Calculated properties

gaseous YHEt, name: ethylhydridoyttrium by ωB97M-V//ωB97X-D3(BJ) (remark: not checked against measurements) => adiabatic electron affinity 0.87 eV